r2SCAN run on FePdPtV (No. 119), (100) face, slab thickness = 7.5 Å (remark: doubtful) finished: calculated energy gap = 0.00 eV
PBEsol run on BaAu2Si (I41/amd), (110) surface, 9.4 Å film finished: calculated energy gap = 0.00 eV
HSE06+D3(BJ) run on GePdSe4 (No. 2), Ga atom occupying a Ge lattice site (GaGe), sublattice concentration 1/6 finished: density of states within about 0.4 eV of the Fermi energy = 0.192 states/eV per atom
GAM run on GeO6ScTa (No. 102) finished: harmonic mean of the directional hole effective masses = 2.061 m_e
r2SCAN+rVV10 run on GaIn4N6Sc (No. 143), neutral Ga-on-In antisite (GaIn) (site 1 of 2), 36-atom cell, μi = μi(pure element) finished: ΔEf = -0.94 eV
PBEsol run on MgMoPt6 (No. 123), Cd atom occupying a Mg lattice site (CdMg), sublattice concentration 1/4 finished: density of states within about 0.4 eV of the Fermi energy = 0.684 states/eV per atom
HISS run on KPO2H2 (C2/c), Ge substituting for P, 1 in 4 finished: total spin magnetic moment of the cell = 1 Bohr magnetons
HSE06 run on HgSe3Zn2 (No. 9), (010) face, slab thickness = 6.2 Å finished: valence band maximum below the vacuum level = 6.10 eV
LDA run on SSc3Se2 (No. 71), (001) face, slab thickness = 11.4 Å (remark: doubtful: it includes the strain energy of another functional's geometry) finished: E_surf = 0.92 J/m^2
r2SCAN run on HfLaNO2 (No. 24), S atom occupying a N lattice site (SN), sublattice concentration 1/6 (remark: doubtful) finished: substitution energy E_sub = 1.71 eV
HSE06 run on ordered K0.4Li0.6I (No. 12), Na atom occupying a Li lattice site (NaLi) (4-fold site), sublattice concentration 1/9 finished: calculated largest eigenvalue gap in the neighborhood of the Fermi level = 4.842 eV, calculated gap between the highest occupied and lowest unoccupied levels = 4.842 eV
MS0 run on Mg4Pt3 (No. 166), Au atom occupying a Pt lattice site (AuPt) (14-fold site), sublattice concentration 1/12 (remark: doubtful: it includes the strain energy of another functional's geometry) finished: substitution energy E_sub = 0.22 eV